Compound & Symmetry & System & Method & Perpendicular strain ε_⊥ along the (11-20) normal [%] \\
\hline
21R-SiC & R3m & +0.5% biaxial strain in the (11-20) plane & LDA & -0.169 \\
GaAlN2 & R3m & +2% biaxial strain in the (11-20) plane & PBEsol & -0.975 \\
TlInP2 & R3m, rhombohedral & +1% (11-20) biaxial strain & PBE & -0.625 \\
ordered GaAs0.6Sb0.4 & R3m, rhombohedral & +1.2% (11-20) biaxial strain & PBEsol & -0.786 \\
Cs2CuScCl6 & P-3m1, trigonal & -0.5% (11-20) biaxial strain & PBEsol & 0.359 \\
EuCdZnP2 & P3m1, trigonal & -1.5% (11-20) biaxial strain & PBEsol & 1.078 \\
Mg17La2 & P63/mmc, hexagonal & -2% (11-20) biaxial strain & PBE & 1.100 \\
Al3PAs2 & P3m1, trigonal & +1.5% (11-20) biaxial strain & PBE & -0.822 \\
Ag5HgSbO6 & P-31c & -1.2% biaxial strain in the (11-20) plane & PBE & 1.590 \\
hexagonal Mg2Ni & - & +1% (11-20) biaxial strain & PBEsol & -0.635 \\
ordered In0.5Ga0.5As & P3m1, trigonal & -0.75% (11-20) biaxial strain & PBEsol & 0.584 \\
GaAl5N6 & P31m, trigonal & -1% (11-20) biaxial strain & PBE & 0.608 \\
ordered In0.5Ga0.5P0.5As0.5 & P3m1, trigonal & -0.5% (11-20) biaxial strain & PBEsol & 0.350 \\
ω-Ti & - & -1.6% (11-20) biaxial strain & LDA & 1.398 \\
ordered Mg0.75Zn0.25O & P3m1, trigonal & -1.5% (11-20) biaxial strain & PBEsol & 1.676 \\
Ta2W3MoN6 & P3m1 & +2% biaxial strain in the (11-20) plane & PBE & -2.548 \\